{"compound": "ordered In0.5Al0.5P", "space_group": "P-4m2", "system": "Si_i defect", "method": "HSE", "remark": "the guest may have taken a host atom's site", "distance from the Si atom to its nearest neighbour, P (charge +4) [Å]": 2.26}